Simulation summary

At the r2SCAN + transition-state theory with a kT/h prefactor level, oxygen vacancy near the a-Al2O3/a-InGaZn4O7 interface (0.7 Å into the amorphous Al2O3 from interface 1, total charge +1, reaction: H in the O vacancy → the vacancy + H on a nearby anion) (remark: one path at one site in one model; the products have a lower arrangement; not checked against measurements) shows a log10(k_rev/s⁻¹) with zero-point energy correction at 125 °C of 5.1 and a log10(k_rev/s⁻¹) with zero-point energy correction at 400 °C of 8.5.
At the HISS + transition-state theory with a kT/h prefactor level, an O vacancy near the interface of amorphous HfO2 on amorphous In3GaZn2O8 (0.0 Å into the amorphous HfO2 from interface 2, total charge 0, reaction: the O vacancy + H2 → 2 H on its cations) (remark: one path at one site in one model; may include a change elsewhere in the stack; not checked against measurements) shows a log10(k_rev/s⁻¹) with zero-point energy correction at 125 °C of -0.9 and a log10(k_rev/s⁻¹) with zero-point energy correction at 400 °C of 5.0.
At the HISS + transition-state theory with a kT/h prefactor level, host-network oxygen near the interface of a-In3GaZn2O8 covered by a-Al2O3 (4.2 Å into the amorphous In3GaZn2O8 from interface 2, total charge +1, reaction: O-H → H on another O, sought towards the channel's middle) (remark: one path at one site in one model; the products have a lower arrangement; not checked against measurements) shows a log10(k_rev/s⁻¹) with zero-point energy correction at 125 °C of 7.6 and a log10(k_rev/s⁻¹) with zero-point energy correction at 400 °C of 10.0.
According to r2SCAN + transition-state theory with a kT/h prefactor, oxygen vacancy near the a-HfO2/a-InGaZnO4 interface (0.7 Å into the amorphous HfO2 from interface 2, total charge +2, reaction: H in the O vacancy + H on a nearby anion → the vacancy + H2) (remark: one path at one site in one model; not checked against measurements) has a log10(k_rev/s⁻¹) with zero-point energy correction at 125 °C of 9.6 and a log10(k_rev/s⁻¹) with zero-point energy correction at 400 °C of 11.2.
According to HSE06 + transition-state theory with a kT/h prefactor, an O vacancy near the interface of amorphous Al2O3 on amorphous SiO2 (2.1 Å into the amorphous Al2O3 from interface 1, total charge +1, reaction: H in the O vacancy → the vacancy + H on a nearby anion) (remark: one path at one site in one model; the products have a lower arrangement; not checked against measurements) has a log10(k_rev/s⁻¹) with zero-point energy correction at 125 °C of 8.9 and a log10(k_rev/s⁻¹) with zero-point energy correction at 400 °C of 10.8.
According to r2SCAN + transition-state theory with a kT/h prefactor, an undercoordinated Si atom (two bonds to O, one to Si, one dangling) near the boundary between SiO2 and the (110) surface of Si0.75Ge0.25 strained to a Si substrate (1.4 Å into the amorphous SiO2 from interface 1, total charge +1, reaction: Si-H → bare Si + H in a nearby bond) (remark: one path at one site in one model; the same calculation in HSE06 missed its lab check) has a log10(k_rev/s⁻¹) with zero-point energy correction at 125 °C of 8.2 and a log10(k_rev/s⁻¹) with zero-point energy correction at 400 °C of 10.4.
At the r2SCAN + transition-state theory with a kT/h prefactor level, host-network oxygen near the interface of a-InGa3Zn2O8 covered by a-HfO2 (5.5 Å into the amorphous HfO2 from interface 2, total charge +1, reaction: O-H → H on another O, sought towards the channel's middle) (remark: one path at one site in one model; not checked against measurements) shows a log10(k_rev/s⁻¹) with zero-point energy correction at 125 °C of 4.7 and a log10(k_rev/s⁻¹) with zero-point energy correction at 400 °C of 8.3.
According to HISS + transition-state theory with a kT/h prefactor, an N vacancy near the interface of Si3N4 on polar GaN surfaces (3.9 Å into the GaN from interface 1, the Ga face, (0001), of GaN against Si3N4, total charge +2, reaction: H in the N vacancy → the vacancy + H on a nearby anion) (remark: one path at one site in one model; a higher saddle may be missing; the products have a lower arrangement; not checked against measurements) has a log10(k_rev/s⁻¹) with zero-point energy correction at 125 °C of -0.8 and a log10(k_rev/s⁻¹) with zero-point energy correction at 400 °C of 5.1.
At the r2SCAN + transition-state theory with a kT/h prefactor level, a regular Si-Ge bond near the interface of SiO2 on Ge(001) (0.2 Å into the amorphous SiO2 from interface 2, total charge 0, reaction: Si-Ge + H2 → Si-H + H-Ge) (remark: one path at one site in one model; not checked against measurements) shows a log10(k_rev/s⁻¹) with zero-point energy correction at 125 °C of -1.9 and a log10(k_rev/s⁻¹) with zero-point energy correction at 400 °C of 4.4.
According to HSE06 + transition-state theory with a kT/h prefactor, a C dangling bond with three Si back bonds near the interface of SiO2 on 4H-SiC{0001} polar faces (0.8 Å into the 4H-SiC from interface 2, the C face, (000-1), of 4H-SiC against SiO2, total charge +1, reaction: C-H + H in a bond of the channel → bare C + H2) (remark: one path at one site in one model; an end point may not be fully relaxed; more than one step, with one saddle converged; this method missed its lab check) has a log10(k_rev/s⁻¹) with zero-point energy correction at 125 °C of 7.1 and a log10(k_rev/s⁻¹) with zero-point energy correction at 400 °C of 9.7.
According to RPBE + transition-state theory with a kT/h prefactor, a regular Al-O bond near the interface of Al2O3 on Ga-terminated GaAs(001) (1.2 Å into the amorphous Al2O3 from interface 1, the upper cation-terminated (001) face of GaAs against Al2O3, total charge 0, reaction: Al-O + HF → Al-F + H-O) (remark: one path at one site in one model; the bonds that change differ from those named; may include a change elsewhere in the stack; not checked against measurements) has a log10(k_rev/s⁻¹) with zero-point energy correction at 125 °C of -4.3 and a log10(k_rev/s⁻¹) with zero-point energy correction at 400 °C of 3.0.
According to HSE06 + transition-state theory with a kT/h prefactor, a near-interface Si dangling bond with three Si back-bonds at Al2O3/Si(001) (0.9 Å into the Si from interface 1, the upper (001) face of Si against Al2O3, total charge 0, reaction: Si• + H2O → Si-OH + H) (remark: one path at one site in one model; the bonds that change differ from those named; the released atom ends up bonded, not free; not checked against measurements) has a log10(k_rev/s⁻¹) with zero-point energy correction at 125 °C of -8.6 and a log10(k_rev/s⁻¹) with zero-point energy correction at 400 °C of 0.4.